| Compound | System | Theory | Remark | Activation energy Ea referenced to the adsorbed state [eV] |
|---|---|---|---|---|
| amorphous SiO2 surface bearing 4.1 OH groups per nm² | reaction O-H* + MoF6 → O-MoF5* + HF at a full inhibitor layer of bis(dimethylamino)dimethylsilane (bound by SiMe2(NMe2)2 + H* → SiC4H12N* + C2H7N; 2.1 per nm²), less one molecule per cell,, 1.45 nm² cell | optB88-vdW//r2SCAN+rVV10 | not checked against measurements; its electronic state is in doubt; one patch of a glass that a learned potential made; the reference layer relaxed to a lower form; the slab has a lower form | 1.09 |